an interstitial N2 molecule in amorphous In-Ga-Zn oxide (In:Ga:Zn = 4:2:3), mean over sites beside voids by hybrid DFT (HSE06) (remark: a learned potential made the glass; not checked against measurements; a lower hop is often missed; one hop doesn't show how mobile it is) → lowest single-hop barrier (charge 0, N2 moves to another place) 1.92 eV